DFT results

WOCl4 adsorbed at the bare (0001) face of α-Al2O3, molecularly adsorbed at 0.73 per nm²
functional: rev-vdW-DF2//r2SCAN+rVV10
remark: not checked against measurements; partly dissociated, with a bond stretched by over 18%; at best metastable, as a reacted form is lower in r2SCAN+rVV10; a bond of the surface opens
E_ads (negative for stable adsorption): -2.78 eV

HF adsorbed on Cl-terminated Si(100)-(2×1) with one Cl per dimer atom, molecularly adsorbed at 0.85 per nm²
functional: rev-vdW-DF2//r2SCAN+rVV10
remark: not checked against measurements
E_ads (negative for stable adsorption): -0.21 eV

benzaldehyde adsorbed on bare Mo(110), molecularly adsorbed at 0.89 per nm²
functional: vdW-DF2
remark: the same calculation in r2SCAN+rVV10 missed its lab check
E_ads (negative for stable adsorption): -2.08 eV

atomic F adsorbed on Al-terminated θ-CuAl2(001)
functional: rev-vdW-DF2
remark: this method missed its lab check
adsorption energy (negative values indicate binding): -5.63 eV
ΔEf [HF(g)/H2(g) reference]: -1.74 eV

HI adsorbed on α-cristobalite SiO2(101) with 4.9 single silanols per nm², coverage 0.61 per nm², intact
functional: RPBE-D3//r2SCAN+rVV10
remark: the same calculation in r2SCAN+rVV10 missed its lab check
E_ads (negative for stable adsorption): -0.29 eV

MeCHO adsorbed on bare Ru(0001), coverage 0.99 per nm², intact
functional: vdW-DF2
remark: the same calculation in r2SCAN+rVV10 missed its lab check; at best metastable, as a reacted form is lower in r2SCAN+rVV10
E_ads (negative for stable adsorption): -0.41 eV

I2 adsorbed on Si-terminated tetragonal MoSi2(112)
functional: RPBE//rev-vdW-DF2
remark: the same calculation in rev-vdW-DF2 missed its lab check
adsorption energy (negative values indicate binding): -0.79 eV
ΔEf [HI(g)/H2(g) reference]: -0.72 eV

Si(CH3)3(N(C(CH3)(NCH3))(CH3)) in the adsorbed state on the (0001) face of Co
functional: optB88-vdW//rev-vdW-DF2
remark: the same calculation in rev-vdW-DF2 missed its lab check
adsorption energy (negative values indicate binding): -1.43 eV
formation energy relative to CH4(g), NH3(g), SiH4(g) and H2(g): 3.39 eV